Calculated properties

| Compound | Case | Functional | Remark | Quadrupole coupling C_Q of ²H [MHz] | Field-gradient asymmetry η |
|---|---|---|---|---|---|
| amorphous InGaZnO4 cooled from the melt at 270 K/ps | H atom (of a hydroxyl; nearest O at 0.975 and 2.09 Å; its O has Zn at 2.04 Å (which has 6 O), Zn at 2.06 Å (4 O), In at 2.24 Å (6 O)) at interstitial H (charge +1; as a hydroxyl; nearest metals Zn at 2.4 Å, Zn at 2.5 Å, Ga at 2.6 Å, In at 2.8 Å and Zn at 2.8 Å) | LAK on r2SCAN geometries | such values missed their lab check, which had only other elements; a learned potential made the glass; includes a lasting rearrangement of the glass | 0.266 | 0.04 |